Relaxed structures from a DFT study of Al(CH3)2Cl adsorbed on Al-terminated RuAl(100) precovered with 3.1 (Cp) per nm²

They can include metastable forms and reference structures, such as a clean host or a free molecule. Learned potentials proposed many of the starting structures, and made any amorphous part.

A slab (Al73C27ClH31Ru54), relaxed in rev-vdW-DF2 with the first 72 atoms held:
186
Lattice="12.6974 0 0 0 12.6974 0 0 0 30" pbc="T T F"
Al 0 0 6
Al 4.233 0 6
Al 8.465 0 6
Al 2.116 2.116 6
Al 6.349 2.116 6
Al 10.581 2.116 6
Al 0 4.233 6
Al 4.233 4.233 6
Al 8.465 4.233 6
Al 2.116 6.349 6
Al 6.349 6.349 6
Al 10.581 6.349 6
Al 0 8.465 6
Al 4.233 8.465 6
Al 8.465 8.465 6
Al 2.116 10.581 6
Al 6.349 10.581 6
Al 10.581 10.581 6
Ru 2.116 0 7.496
Ru 6.349 0 7.496
Ru 10.581 0 7.496
Ru 0 2.116 7.496
Ru 4.233 2.116 7.496
Ru 8.465 2.116 7.496
Ru 2.116 4.233 7.496
Ru 6.349 4.233 7.496
Ru 10.581 4.233 7.496
Ru 0 6.349 7.496
Ru 4.233 6.349 7.496
Ru 8.465 6.349 7.496
Ru 2.116 8.465 7.496
Ru 6.349 8.465 7.496
Ru 10.581 8.465 7.496
Ru 0 10.581 7.496
Ru 4.233 10.581 7.496
Ru 8.465 10.581 7.496
Al 0 0 8.993
Al 4.233 0 8.993
Al 8.465 0 8.993
Al 2.116 2.116 8.993
Al 6.349 2.116 8.993
Al 10.581 2.116 8.993
Al 0 4.233 8.993
Al 4.233 4.233 8.993
Al 8.465 4.233 8.993
Al 2.116 6.349 8.993
Al 6.349 6.349 8.993
Al 10.581 6.349 8.993
Al 0 8.465 8.993
Al 4.233 8.465 8.993
Al 8.465 8.465 8.993
Al 2.116 10.581 8.993
Al 6.349 10.581 8.993
Al 10.581 10.581 8.993
Ru 2.116 0 10.489
Ru 6.349 0 10.489
Ru 10.581 0 10.489
Ru 0 2.116 10.489
Ru 4.233 2.116 10.489
Ru 8.465 2.116 10.489
Ru 2.116 4.233 10.489
Ru 6.349 4.233 10.489
Ru 10.581 4.233 10.489
Ru 0 6.349 10.489
Ru 4.233 6.349 10.489
Ru 8.465 6.349 10.489
Ru 2.116 8.465 10.489
Ru 6.349 8.465 10.489
Ru 10.581 8.465 10.489
Ru 0 10.581 10.489
Ru 4.233 10.581 10.489
Ru 8.465 10.581 10.489
Al 4.24 0.015 11.977
Al 12.688 0.011 11.967
Al 2.127 2.125 11.979
Al 6.323 2.114 11.969
Al 10.595 2.11 11.963
Al 0.009 4.231 11.98
Al 4.224 4.204 11.975
Al 8.472 4.251 11.963
Al 2.106 6.349 11.964
Al 6.368 6.348 11.966
Al 10.574 6.341 11.963
Al 0.011 8.457 11.96
Al 4.234 8.476 11.961
Al 8.447 8.46 11.969
Al 2.112 10.569 11.963
Al 6.351 10.577 11.969
Al 10.584 10.603 11.961
Al 8.463 12.678 11.968
Ru 8.449 2.103 13.44
Ru 4.253 6.338 13.444
Ru 10.558 8.491 13.448
Ru 6.322 0.009 13.524
Ru 6.348 4.225 13.51
Ru 10.605 4.238 13.532
Ru 0.004 6.327 13.545
Ru 6.376 8.443 13.544
Ru 0 10.581 13.522
Ru 4.212 10.58 13.514
Ru 8.485 10.588 13.533
Ru 2.136 12.679 13.477
Ru 4.269 2.121 13.614
Ru 12.686 2.147 13.559
Ru 2.109 4.228 13.558
Ru 8.434 6.352 13.569
Ru 2.11 8.488 13.56
Ru 10.575 12.673 13.561
Al 6.347 10.575 14.728
Al 0.033 0.011 14.76
Al 8.437 0.043 14.843
Al 2.124 2.085 14.782
Al 10.52 2.108 14.774
Al 8.474 4.193 14.764
Al 2.165 6.358 14.772
Al 10.567 6.399 14.752
Al 4.25 8.416 14.767
Al 12.645 8.453 14.762
Al 6.426 2.118 14.93
Al 4.243 4.291 14.856
Al 6.296 6.324 14.931
Al 8.513 8.471 14.914
Al 10.602 10.539 14.898
Al 2.096 10.618 14.903
Al 4.191 12.686 14.93
Al 0.03 4.25 15.025
H 11.272 4.374 16.851
C 7.584 0.599 17.211
C 6.916 1.882 17.161
C 12.322 4.278 17.165
C 5.088 5.005 17.219
C 5.906 6.194 17.152
C 9.004 8.524 17.237
C 9.307 9.913 17.248
H 4.082 10.242 17.201
C 3.405 11.091 17.23
C 3.798 12.464 17.228
H 5.47 3.99 17.281
C 10.713 10.073 17.258
H 8.574 10.714 17.267
C 1.999 11.021 17.319
H 7.074 12.335 17.256
C 8.954 0.823 17.422
C 7.929 2.865 17.428
C 3.754 5.387 17.409
H 6.962 6.199 17.44
C 5.015 7.298 17.399
C 10.252 7.822 17.379
C 11.283 8.757 17.381
H 4.804 0.103 17.48
C 2.601 0.534 17.458
H 5.87 2 17.458
H 12.431 2.054 17.538
C 9.167 2.228 17.537
H 2.909 4.712 17.522
C 3.709 6.811 17.517
H 8.027 8.111 17.492
H 5.335 8.331 17.542
H 12.342 8.549 17.548
H 1.424 10.111 17.497
H 11.244 11.005 17.46
C 1.515 12.364 17.496
H 9.715 0.057 17.563
H 2.56 1.615 17.598
H 7.756 3.927 17.606
H 10.343 6.75 17.566
H 0.077 6.417 17.719
H 2.818 7.407 17.717
H 0.476 12.642 17.681
H 10.102 2.715 17.807
C 0.048 3.055 17.831
C 0.206 5.356 17.927
C 0.881 3.371 18.878
C 0.965 4.812 18.967
H 1.374 2.674 19.553
Cl 9.97 4.996 19.604
H 1.674 5.357 19.594
H 11.635 8.002 20.03
H 0.64 7.641 20.402
Al 11.925 5.455 20.483
C 12.294 7.383 20.656
H 12.168 3.154 21.637
H 12.141 7.701 21.701
C 12.392 4.195 21.914
H 0.759 4.25 22.192
H 11.808 4.426 22.82

A slab (Al73C27ClH31Ru54), relaxed in rev-vdW-DF2 with the first 72 atoms held:
186
Lattice="12.6974 0 0 0 12.6974 0 0 0 30" pbc="T T F"
Al 0 0 6
Al 4.233 0 6
Al 8.465 0 6
Al 2.116 2.116 6
Al 6.349 2.116 6
Al 10.581 2.116 6
Al 0 4.233 6
Al 4.233 4.233 6
Al 8.465 4.233 6
Al 2.116 6.349 6
Al 6.349 6.349 6
Al 10.581 6.349 6
Al 0 8.465 6
Al 4.233 8.465 6
Al 8.465 8.465 6
Al 2.116 10.581 6
Al 6.349 10.581 6
Al 10.581 10.581 6
Ru 2.116 0 7.496
Ru 6.349 0 7.496
Ru 10.581 0 7.496
Ru 0 2.116 7.496
Ru 4.233 2.116 7.496
Ru 8.465 2.116 7.496
Ru 2.116 4.233 7.496
Ru 6.349 4.233 7.496
Ru 10.581 4.233 7.496
Ru 0 6.349 7.496
Ru 4.233 6.349 7.496
Ru 8.465 6.349 7.496
Ru 2.116 8.465 7.496
Ru 6.349 8.465 7.496
Ru 10.581 8.465 7.496
Ru 0 10.581 7.496
Ru 4.233 10.581 7.496
Ru 8.465 10.581 7.496
Al 0 0 8.993
Al 4.233 0 8.993
Al 8.465 0 8.993
Al 2.116 2.116 8.993
Al 6.349 2.116 8.993
Al 10.581 2.116 8.993
Al 0 4.233 8.993
Al 4.233 4.233 8.993
Al 8.465 4.233 8.993
Al 2.116 6.349 8.993
Al 6.349 6.349 8.993
Al 10.581 6.349 8.993
Al 0 8.465 8.993
Al 4.233 8.465 8.993
Al 8.465 8.465 8.993
Al 2.116 10.581 8.993
Al 6.349 10.581 8.993
Al 10.581 10.581 8.993
Ru 2.116 0 10.489
Ru 6.349 0 10.489
Ru 10.581 0 10.489
Ru 0 2.116 10.489
Ru 4.233 2.116 10.489
Ru 8.465 2.116 10.489
Ru 2.116 4.233 10.489
Ru 6.349 4.233 10.489
Ru 10.581 4.233 10.489
Ru 0 6.349 10.489
Ru 4.233 6.349 10.489
Ru 8.465 6.349 10.489
Ru 2.116 8.465 10.489
Ru 6.349 8.465 10.489
Ru 10.581 8.465 10.489
Ru 0 10.581 10.489
Ru 4.233 10.581 10.489
Ru 8.465 10.581 10.489
Al 4.24 0.015 11.977
Al 12.687 0.012 11.967
Al 2.127 2.125 11.979
Al 6.323 2.114 11.97
Al 10.595 2.11 11.963
Al 0.008 4.232 11.98
Al 4.223 4.204 11.974
Al 8.472 4.252 11.963
Al 2.106 6.349 11.964
Al 6.368 6.348 11.966
Al 10.574 6.342 11.964
Al 0.011 8.458 11.96
Al 4.234 8.477 11.962
Al 8.448 8.46 11.97
Al 2.112 10.569 11.963
Al 6.351 10.578 11.969
Al 10.583 10.603 11.962
Al 8.463 12.678 11.968
Ru 8.448 2.104 13.44
Ru 4.253 6.34 13.443
Ru 10.558 8.491 13.45
Ru 6.321 0.01 13.525
Ru 6.348 4.225 13.51
Ru 10.605 4.238 13.531
Ru 0.004 6.327 13.545
Ru 6.376 8.444 13.542
Ru 0 10.582 13.522
Ru 4.212 10.58 13.515
Ru 8.485 10.588 13.533
Ru 2.135 12.68 13.476
Ru 4.269 2.122 13.613
Ru 12.686 2.148 13.56
Ru 2.108 4.229 13.558
Ru 8.434 6.353 13.57
Ru 2.111 8.488 13.561
Ru 10.574 12.674 13.562
Al 6.347 10.576 14.728
Al 0.033 0.011 14.76
Al 8.437 0.045 14.841
Al 2.123 2.085 14.782
Al 10.52 2.108 14.773
Al 8.473 4.193 14.766
Al 2.164 6.358 14.771
Al 10.566 6.399 14.752
Al 4.25 8.415 14.77
Al 12.646 8.454 14.762
Al 6.423 2.12 14.931
Al 4.243 4.292 14.852
Al 6.296 6.324 14.931
Al 8.512 8.472 14.914
Al 10.602 10.541 14.9
Al 2.095 10.619 14.902
Al 4.19 12.687 14.929
Al 0.029 4.25 15.026
H 11.269 4.376 16.848
C 7.569 0.61 17.215
C 6.903 1.894 17.158
C 12.318 4.283 17.165
C 5.074 5.026 17.224
C 5.907 6.205 17.151
C 8.995 8.532 17.236
C 9.296 9.922 17.246
H 4.078 10.25 17.205
C 3.399 11.098 17.233
C 3.789 12.472 17.228
H 5.444 4.007 17.291
C 10.702 10.083 17.257
H 8.562 10.722 17.262
C 1.993 11.026 17.32
H 7.058 12.347 17.258
C 8.939 0.833 17.426
C 7.918 2.877 17.425
C 3.746 5.426 17.413
H 6.963 6.198 17.439
C 5.03 7.321 17.394
C 10.244 7.832 17.382
C 11.274 8.768 17.384
H 4.795 0.114 17.482
C 2.591 0.541 17.455
H 5.857 2.015 17.456
H 12.428 2.06 17.547
C 9.154 2.238 17.539
H 2.893 4.761 17.526
C 3.718 6.85 17.516
H 8.018 8.118 17.49
H 5.363 8.35 17.534
H 1.419 10.116 17.497
H 11.23 11.016 17.461
C 1.507 12.369 17.493
H 9.698 0.066 17.571
H 2.548 1.622 17.595
H 7.745 3.939 17.602
H 10.336 6.761 17.568
H 12.332 8.562 17.554
H 0.069 6.425 17.713
H 2.834 7.458 17.713
H 0.467 12.645 17.678
H 10.09 2.724 17.808
C 0.044 3.063 17.837
C 0.198 5.365 17.926
C 0.873 3.384 18.885
C 0.954 4.825 18.97
H 1.365 2.689 19.565
Cl 9.959 5.009 19.597
H 1.661 5.373 19.597
H 11.558 8.027 20.072
H 0.592 7.686 20.285
Al 11.911 5.481 20.474
C 12.277 7.412 20.632
H 12.156 3.19 21.648
H 12.218 7.721 21.688
C 12.377 4.234 21.917
H 0.744 4.294 22.197
H 11.791 4.471 22.82

A slab (Al73C27ClH31Ru54), relaxed in rev-vdW-DF2 with the first 72 atoms held:
186
Lattice="12.6974 0 0 0 12.6974 0 0 0 30" pbc="T T F"
Al 0 0 6
Al 4.233 0 6
Al 8.465 0 6
Al 2.116 2.116 6
Al 6.349 2.116 6
Al 10.581 2.116 6
Al 0 4.233 6
Al 4.233 4.233 6
Al 8.465 4.233 6
Al 2.116 6.349 6
Al 6.349 6.349 6
Al 10.581 6.349 6
Al 0 8.465 6
Al 4.233 8.465 6
Al 8.465 8.465 6
Al 2.116 10.581 6
Al 6.349 10.581 6
Al 10.581 10.581 6
Ru 2.116 0 7.496
Ru 6.349 0 7.496
Ru 10.581 0 7.496
Ru 0 2.116 7.496
Ru 4.233 2.116 7.496
Ru 8.465 2.116 7.496
Ru 2.116 4.233 7.496
Ru 6.349 4.233 7.496
Ru 10.581 4.233 7.496
Ru 0 6.349 7.496
Ru 4.233 6.349 7.496
Ru 8.465 6.349 7.496
Ru 2.116 8.465 7.496
Ru 6.349 8.465 7.496
Ru 10.581 8.465 7.496
Ru 0 10.581 7.496
Ru 4.233 10.581 7.496
Ru 8.465 10.581 7.496
Al 0 0 8.993
Al 4.233 0 8.993
Al 8.465 0 8.993
Al 2.116 2.116 8.993
Al 6.349 2.116 8.993
Al 10.581 2.116 8.993
Al 0 4.233 8.993
Al 4.233 4.233 8.993
Al 8.465 4.233 8.993
Al 2.116 6.349 8.993
Al 6.349 6.349 8.993
Al 10.581 6.349 8.993
Al 0 8.465 8.993
Al 4.233 8.465 8.993
Al 8.465 8.465 8.993
Al 2.116 10.581 8.993
Al 6.349 10.581 8.993
Al 10.581 10.581 8.993
Ru 2.116 0 10.489
Ru 6.349 0 10.489
Ru 10.581 0 10.489
Ru 0 2.116 10.489
Ru 4.233 2.116 10.489
Ru 8.465 2.116 10.489
Ru 2.116 4.233 10.489
Ru 6.349 4.233 10.489
Ru 10.581 4.233 10.489
Ru 0 6.349 10.489
Ru 4.233 6.349 10.489
Ru 8.465 6.349 10.489
Ru 2.116 8.465 10.489
Ru 6.349 8.465 10.489
Ru 10.581 8.465 10.489
Ru 0 10.581 10.489
Ru 4.233 10.581 10.489
Ru 8.465 10.581 10.489
Al 12.681 0.013 11.947
Al 6.319 6.353 11.933
Al 8.434 0.002 12.019
Al 2.116 2.107 11.951
Al 6.364 2.089 12.013
Al 10.574 2.112 11.987
Al 4.243 4.233 11.957
Al 8.473 4.189 11.974
Al 12.682 4.235 11.96
Al 10.618 6.335 11.967
Al 2.102 6.373 11.975
Al 0.028 8.433 11.965
Al 4.222 8.476 11.975
Al 8.464 8.505 11.955
Al 2.137 10.568 11.96
Al 6.349 10.615 12.001
Al 10.556 10.599 11.963
Al 4.263 12.688 12.004
Ru 2.117 4.244 13.418
Ru 8.475 6.36 13.354
Ru 12.685 10.556 13.414
Ru 2.091 0.009 13.5
Ru 4.236 2.12 13.539
Ru 12.669 2.108 13.535
Ru 10.586 4.221 13.516
Ru 6.343 4.286 13.481
Ru 4.235 6.386 13.517
Ru 6.341 8.43 13.48
Ru 10.593 8.453 13.466
Ru 10.58 0.014 13.551
Ru 8.507 2.13 13.579
Ru 12.67 6.36 13.563
Ru 2.149 8.434 13.57
Ru 4.208 10.549 13.552
Ru 8.499 10.553 13.554
Ru 6.327 0.026 13.855
Al 2.099 2.179 14.763
Al 0.026 4.232 14.787
Al 4.18 4.271 14.809
Al 6.401 6.352 14.838
Al 6.368 10.456 14.788
Al 2.037 10.568 14.777
Al 12.691 12.647 14.772
Al 6.396 2.335 14.858
Al 8.49 4.333 14.901
Al 2.11 6.278 14.88
Al 8.493 8.406 14.891
Al 0.004 8.491 14.856
Al 10.663 10.556 14.88
Al 8.553 12.649 14.892
Al 4.071 12.663 14.865
Al 10.523 6.345 14.969
Al 10.625 2.13 15.083
Al 4.281 8.436 15.054
Al 6.119 0.378 16.416
C 9.577 6.385 16.826
C 8.648 7.622 16.844
H 5.384 10.731 16.831
C 8.604 5.177 16.852
H 9.323 2.362 17.037
H 6.024 3.265 16.959
H 3.21 9.215 16.976
C 3.59 5.072 17.139
C 7.282 5.742 17.115
C 2.339 5.782 17.052
C 7.308 7.12 17.107
C 11.316 10.441 17.128
H 3.539 12.005 17.087
C 6.478 2.285 17.169
C 10.408 2.253 17.188
H 4.556 5.561 17.23
H 11.137 8.199 17.247
C 4.214 8.852 17.245
C 11.77 9.08 17.198
C 4.285 0.087 17.312
C 1.306 4.828 17.286
H 2.252 6.842 17.286
H 6.453 7.753 17.321
C 0.471 9.083 17.32
C 12.481 11.263 17.284
H 7.54 2.455 17.386
C 1.886 3.557 17.42
C 3.298 3.717 17.358
H 0.253 5.072 17.408
H 6.42 5.152 17.426
C 0.913 10.443 17.375
H 10.297 10.749 17.382
Cl 7.913 12.188 17.428
H 12.471 12.347 17.415
H 3.748 1.027 17.493
H 4.029 2.934 17.521
H 8.889 4.357 17.521
H 10.999 4.425 17.452
H 1.081 8.206 17.517
H 8.944 8.481 17.466
C 5.255 9.854 17.463
H 1.345 2.635 17.633
H 1.918 10.778 17.632
H 10.241 6.367 17.711
C 11.098 3.399 17.792
H 10.377 0.125 17.941
C 10.784 1.124 18.035
H 6.017 1.988 18.132
H 4.698 12.445 18.283
C 4.277 8.029 18.456
C 5.928 9.599 18.64
H 3.598 7.224 18.717
C 11.857 2.962 18.851
C 11.668 1.545 18.999
H 6.793 10.141 19.018
C 5.301 8.474 19.265
H 12.504 3.578 19.474
H 12.132 0.919 19.761
H 5.601 8.031 20.213

A slab (Al73C27ClH31Ru54), relaxed in rev-vdW-DF2 with the first 72 atoms held:
186
Lattice="12.6974 0 0 0 12.6974 0 0 0 30" pbc="T T F"
Al 0 0 6
Al 4.233 0 6
Al 8.465 0 6
Al 2.116 2.116 6
Al 6.349 2.116 6
Al 10.581 2.116 6
Al 0 4.233 6
Al 4.233 4.233 6
Al 8.465 4.233 6
Al 2.116 6.349 6
Al 6.349 6.349 6
Al 10.581 6.349 6
Al 0 8.465 6
Al 4.233 8.465 6
Al 8.465 8.465 6
Al 2.116 10.581 6
Al 6.349 10.581 6
Al 10.581 10.581 6
Ru 2.116 0 7.496
Ru 6.349 0 7.496
Ru 10.581 0 7.496
Ru 0 2.116 7.496
Ru 4.233 2.116 7.496
Ru 8.465 2.116 7.496
Ru 2.116 4.233 7.496
Ru 6.349 4.233 7.496
Ru 10.581 4.233 7.496
Ru 0 6.349 7.496
Ru 4.233 6.349 7.496
Ru 8.465 6.349 7.496
Ru 2.116 8.465 7.496
Ru 6.349 8.465 7.496
Ru 10.581 8.465 7.496
Ru 0 10.581 7.496
Ru 4.233 10.581 7.496
Ru 8.465 10.581 7.496
Al 0 0 8.993
Al 4.233 0 8.993
Al 8.465 0 8.993
Al 2.116 2.116 8.993
Al 6.349 2.116 8.993
Al 10.581 2.116 8.993
Al 0 4.233 8.993
Al 4.233 4.233 8.993
Al 8.465 4.233 8.993
Al 2.116 6.349 8.993
Al 6.349 6.349 8.993
Al 10.581 6.349 8.993
Al 0 8.465 8.993
Al 4.233 8.465 8.993
Al 8.465 8.465 8.993
Al 2.116 10.581 8.993
Al 6.349 10.581 8.993
Al 10.581 10.581 8.993
Ru 2.116 0 10.489
Ru 6.349 0 10.489
Ru 10.581 0 10.489
Ru 0 2.116 10.489
Ru 4.233 2.116 10.489
Ru 8.465 2.116 10.489
Ru 2.116 4.233 10.489
Ru 6.349 4.233 10.489
Ru 10.581 4.233 10.489
Ru 0 6.349 10.489
Ru 4.233 6.349 10.489
Ru 8.465 6.349 10.489
Ru 2.116 8.465 10.489
Ru 6.349 8.465 10.489
Ru 10.581 8.465 10.489
Ru 0 10.581 10.489
Ru 4.233 10.581 10.489
Ru 8.465 10.581 10.489
Al 4.245 0.008 11.976
Al 12.687 0.007 11.962
Al 2.128 2.126 11.972
Al 6.329 2.116 11.971
Al 10.587 2.109 11.958
Al 0.005 4.237 11.976
Al 4.22 4.211 11.971
Al 8.467 4.25 11.962
Al 6.367 6.348 11.967
Al 10.575 6.345 11.962
Al 2.106 6.351 11.969
Al 0.015 8.456 11.965
Al 4.232 8.481 11.97
Al 8.45 8.461 11.968
Al 2.116 10.564 11.966
Al 6.349 10.581 11.971
Al 10.585 10.601 11.96
Al 8.461 12.685 11.966
Ru 4.252 6.356 13.446
Ru 6.32 0.015 13.539
Ru 8.445 2.112 13.465
Ru 12.693 2.147 13.532
Ru 6.343 4.234 13.517
Ru 10.6 4.239 13.519
Ru 0.004 6.325 13.547
Ru 6.375 8.448 13.537
Ru 10.564 8.493 13.452
Ru 0.003 10.58 13.521
Ru 4.216 10.572 13.529
Ru 8.488 10.583 13.526
Ru 2.137 12.682 13.467
Ru 4.257 2.115 13.588
Ru 2.088 4.226 13.563
Ru 8.434 6.361 13.568
Ru 2.115 8.485 13.574
Ru 10.581 12.67 13.56
Al 10.544 2.108 14.741
Al 10.569 6.398 14.748
Al 6.352 10.58 14.733
Al 0.041 0.015 14.753
Al 8.444 0.034 14.803
Al 2.118 2.081 14.787
Al 8.471 4.21 14.76
Al 4.226 4.283 14.794
Al 2.162 6.351 14.783
Al 4.254 8.411 14.831
Al 12.648 8.45 14.774
Al 6.396 2.129 14.929
Al 6.298 6.332 14.94
Al 8.522 8.473 14.913
Al 10.61 10.54 14.907
Al 2.098 10.623 14.895
Al 4.187 12.685 14.927
Al 0.001 4.242 15.062
H 11.178 4.509 16.908
C 12.23 4.259 17.123
C 6.678 2.012 17.172
C 5.912 6.433 17.158
C 9.356 9.942 17.248
C 10.761 10.128 17.247
H 4.065 10.31 17.225
C 3.386 11.158 17.233
C 3.786 12.529 17.204
C 4.876 5.443 17.332
C 5.254 7.712 17.281
C 9.078 8.548 17.267
H 8.612 10.736 17.251
C 1.98 11.098 17.325
C 2.594 0.611 17.417
C 7.402 0.784 17.407
H 12.066 2.008 17.389
H 5.609 2.123 17.377
C 7.62 3.074 17.369
H 7.386 4.137 17.358
C 3.644 6.088 17.448
C 3.876 7.497 17.422
C 10.338 7.873 17.416
H 5.769 8.669 17.352
C 11.355 8.822 17.396
H 11.267 11.076 17.437
H 4.79 0.164 17.469
H 5.045 4.373 17.46
H 6.946 6.274 17.484
H 8.113 8.114 17.534
H 1.395 10.196 17.508
C 1.503 12.447 17.471
H 6.953 12.491 17.464
H 2.555 1.693 17.554
C 8.883 2.515 17.649
H 2.684 5.601 17.607
H 10.455 6.804 17.605
H 3.117 8.261 17.592
H 12.416 8.624 17.565
H 0.468 0.041 17.655
C 8.74 1.087 17.652
C 12.493 2.952 17.732
H 9.828 3.057 17.723
H 0.234 6.293 17.839
H 9.532 0.376 17.886
C 0.26 5.21 17.963
C 0.672 3.115 18.781
C 0.954 4.517 18.928
H 1.083 2.323 19.407
Cl 8.858 5.402 19.435
H 1.613 4.946 19.682
Al 8.415 3.311 19.922
H 5.841 3.658 19.914
H 6.235 1.938 20.171
H 10.875 2.585 20.251
C 6.543 2.97 20.409
H 9.765 1.274 20.737
C 9.919 2.365 20.749
H 6.415 3.099 21.496
H 10.02 2.668 21.804

A slab (Al73C27ClH31Ru54), relaxed in rev-vdW-DF2 with the first 72 atoms held:
186
Lattice="12.6974 0 0 0 12.6974 0 0 0 27.5" pbc="T T F"
Al 0 0 6
Al 4.233 0 6
Al 8.465 0 6
Al 2.116 2.116 6
Al 6.349 2.116 6
Al 10.581 2.116 6
Al 0 4.233 6
Al 4.233 4.233 6
Al 8.465 4.233 6
Al 2.116 6.349 6
Al 6.349 6.349 6
Al 10.581 6.349 6
Al 0 8.465 6
Al 4.233 8.465 6
Al 8.465 8.465 6
Al 2.116 10.581 6
Al 6.349 10.581 6
Al 10.581 10.581 6
Ru 2.116 0 7.496
Ru 6.349 0 7.496
Ru 10.581 0 7.496
Ru 0 2.116 7.496
Ru 4.233 2.116 7.496
Ru 8.465 2.116 7.496
Ru 2.116 4.233 7.496
Ru 6.349 4.233 7.496
Ru 10.581 4.233 7.496
Ru 0 6.349 7.496
Ru 4.233 6.349 7.496
Ru 8.465 6.349 7.496
Ru 2.116 8.465 7.496
Ru 6.349 8.465 7.496
Ru 10.581 8.465 7.496
Ru 0 10.581 7.496
Ru 4.233 10.581 7.496
Ru 8.465 10.581 7.496
Al 0 0 8.993
Al 4.233 0 8.993
Al 8.465 0 8.993
Al 2.116 2.116 8.993
Al 6.349 2.116 8.993
Al 10.581 2.116 8.993
Al 0 4.233 8.993
Al 4.233 4.233 8.993
Al 8.465 4.233 8.993
Al 2.116 6.349 8.993
Al 6.349 6.349 8.993
Al 10.581 6.349 8.993
Al 0 8.465 8.993
Al 4.233 8.465 8.993
Al 8.465 8.465 8.993
Al 2.116 10.581 8.993
Al 6.349 10.581 8.993
Al 10.581 10.581 8.993
Ru 2.116 0 10.489
Ru 6.349 0 10.489
Ru 10.581 0 10.489
Ru 0 2.116 10.489
Ru 4.233 2.116 10.489
Ru 8.465 2.116 10.489
Ru 2.116 4.233 10.489
Ru 6.349 4.233 10.489
Ru 10.581 4.233 10.489
Ru 0 6.349 10.489
Ru 4.233 6.349 10.489
Ru 8.465 6.349 10.489
Ru 2.116 8.465 10.489
Ru 6.349 8.465 10.489
Ru 10.581 8.465 10.489
Ru 0 10.581 10.489
Ru 4.233 10.581 10.489
Ru 8.465 10.581 10.489
Al 6.321 2.114 11.948
Al 2.106 6.346 11.949
Al 0.023 0.012 12.005
Al 4.207 0.006 12.001
Al 2.113 2.093 12.002
Al 10.61 2.115 11.966
Al 0.006 4.222 11.979
Al 4.223 4.209 11.961
Al 8.483 4.258 11.956
Al 10.57 6.338 11.964
Al 6.37 6.356 11.955
Al 0 8.466 11.955
Al 4.24 8.486 11.955
Al 8.45 8.46 11.969
Al 2.114 10.607 11.992
Al 6.343 10.576 11.965
Al 10.589 10.589 11.963
Al 8.462 12.674 11.95
Ru 8.481 2.112 13.405
Ru 4.252 6.344 13.435
Ru 6.349 0.005 13.511
Ru 2.11 4.241 13.526
Ru 6.35 4.248 13.477
Ru 10.617 4.227 13.532
Ru 0.002 6.32 13.521
Ru 6.377 8.442 13.527
Ru 2.116 8.469 13.504
Ru 10.546 8.478 13.459
Ru 0.001 10.588 13.546
Ru 8.482 10.591 13.527
Ru 10.569 12.678 13.508
Ru 4.247 2.133 13.586
Ru 12.663 2.144 13.569
Ru 8.435 6.345 13.563
Ru 4.214 10.577 13.556
Ru 2.114 12.682 13.685
Al 6.424 2.148 14.749
Al 12.652 8.449 14.722
Al 6.351 10.564 14.732
Al 8.469 0.064 14.825
Al 2.098 2.156 14.817
Al 8.478 4.181 14.763
Al 4.241 4.302 14.843
Al 2.156 6.361 14.762
Al 10.568 6.377 14.756
Al 4.258 8.415 14.759
Al 12.627 0.021 14.893
Al 10.508 2.104 14.893
Al 6.302 6.329 14.914
Al 8.489 8.46 14.923
Al 2.102 10.526 14.945
Al 10.59 10.534 14.89
Al 4.245 12.695 14.884
Al 0.047 4.245 15.053
H 5.414 0.117 16.405
H 2.161 9.216 16.65
H 11.453 4.211 17.009
C 9.994 2.063 17.102
C 12.537 4.373 17.142
C 5.072 4.942 17.137
C 5.947 6.096 17.113
Cl 12.564 12.693 17.128
C 9.331 0.789 17.186
H 5.406 3.908 17.151
C 8.749 8.459 17.216
C 9.044 9.85 17.236
C 2.122 10.166 17.212
H 8.305 10.649 17.213
Al 2.523 12.211 17.204
C 4.668 12.619 17.227
C 8.982 3.057 17.326
C 10.445 10.013 17.313
H 9.846 12.534 17.252
C 7.96 1.005 17.384
H 11.04 2.19 17.384
C 3.76 5.375 17.352
H 7.004 6.036 17.389
H 12.488 6.615 17.438
C 5.106 7.225 17.409
C 9.996 7.764 17.439
H 7.762 8.046 17.425
C 7.747 2.413 17.469
H 9.172 4.12 17.493
H 2.888 4.733 17.453
C 3.78 6.793 17.508
C 11.014 8.708 17.489
H 10.978 10.939 17.526
H 7.221 0.231 17.583
H 10.103 6.691 17.604
H 5.46 8.244 17.572
H 5.31 10.466 17.614
H 6.812 2.887 17.749
H 2.915 7.411 17.737
H 12.07 8.518 17.676
H 1.148 10.184 17.724
H 0.469 2.298 17.831
C 0.164 5.655 17.778
H 4.423 2.076 17.924
C 0.527 3.375 17.971
H 2.919 10.038 17.969
C 5.19 11.475 18.01
C 4.745 1.063 18.168
C 0.984 5.435 18.858
C 1.218 4.018 18.971
C 2.102 12.66 19.091
H 1.935 1.037 19.255
C 5.501 11.906 19.275
C 5.223 0.621 19.371
H 1.18 12.134 19.382
H 1.409 6.196 19.511
H 1.849 3.543 19.722
H 2.91 12.343 19.763
H 5.888 11.286 20.083
H 5.358 1.225 20.267
